Calculated properties

Zr2CO in P4/mmm by DFT-HSE06 => calculated E_g 0.00 eV
MgTe in Fm-3m, +0.5% biaxial strain in the (001) plane by r2SCANh => calculated E_g 1.35 eV [expt.: unstrained MgTe (phase not stated): band gap = 3.49 eV]
MgCrBr6 in R-3 by PBEsol+DMFT => calculated E_g 0.00 eV
BiSbOS2 in P4/nmm, +1.5% biaxial strain in the (001) plane by HSE06+D3(BJ) => calculated E_g 0.60 eV